First-principles data

compound, symmetry, system, theory, theoretical Eg^dir [eV]
Hf₃ZrO₈, "Amm2, #38", -2.4% uniaxial strain along [010], DFT-PBE, 4.389
Ge₈Se₃Te₅, "Cm, #8", -, DFT (LDA), 0.475